Computed values

With AFQMC, we obtain for SbS$_2$ [C2/m] a cohesive energy of 3.178 eV/atom.
Calculations on MoPt$_3$ [P6$_3$/mmc] with SevenNet-0 (machine-learned potential) yield a highest zone-centre vibration of the computed cell of 143.3 cm⁻¹.
With r2SCAN, we obtain for Ga$_5$AlSb$_4$As$_2$ [P3m1] a density of states within about 0.4 eV of the Fermi level of 0.050 states/eV per atom.
Calculations on ordered YSc$_{0.5}$In$_{0.5}$N$_2$ [Pmmm] (at 10 GPa) with PBEsol on HSE06 bands+SOC yield an electron mobility at 300 K (mean over directions) of 383.9 cm²/(V s).
Calculations on ZrTa$_3$Ge$_2$ [Fmm2] with PET-OMat-S (machine-learned potential) (remark: without LO-TO splitting) yield a highest zone-center phonon frequency of 292 cm-1.
Calculations on MgCuCd2Se4 [I-42m] with HSE06 yield a formation energy of -0.7 eV/atom.
Calculations on PbMoF$_6$ [R$\bar{3}$] with optB86b-vdW (remark: doubtful: it includes the strain energy of another functional's geometry) yield a formation energy of -2.5 eV/atom.
Calculations on Cd2Mg2HgZnS6 [Cm] with PBEsol yield a bulk modulus of 62 GPa.
Calculations on Ba2ZrPbO6 [Fm-3m] (+0.5% uniaxial strain along [111]) with PBEsol yield a volume of 15 Å³/atom.
Calculations on ordered Zr$_{0.5}$Ti$_{0.5}$TaMo$_3$ [Amm2] (-0.5% biaxial strain in the (001) plane) with r2SCAN yield a density of states within about 0.2 eV of the Fermi level of 0.822 states/eV per atom, an energy relative to the unstrained cell of 0.805 meV/atom and a mean in-plane stress, positive in tension of -1.558 GPa.
With rMS-RPBEl, we obtain for MoN$_2$F$_4$ [P$\bar{1}$] (-0.8% uniaxial strain along [100]) a largest spin moment on one atom of 1.741 μB.
Calculations on CsNaMoCl6 [P312] (+1.2% biaxial strain in the (0001) plane) with MACE-MPA-0 (machine-learned potential) (remark: without LO-TO splitting) yield a highest zone-center phonon frequency of 304 cm-1.